Computed values

Q: What does HSE06 hybrid DFT give for the H-decorated N_O defect in the near-interface region of a-Al₂O₃ on bixbyite In₂O₃(001) (7.2 Å into the bixbyite In2O3 from interface 1) (remark: one site in one model; the defect moves or rebonds away from this site; an unsure charge correction; the passivant doesn't stay bonded at the defect; includes a wider rearrangement of the stack; its depth differs with its charge; not checked against measurements)?
A: The binding energy (positive if bound) relative to interstitial H 7.3 Å into the bixbyite In2O3 (Fermi level at mid-gap of bixbyite In2O3) is -0.02 eV.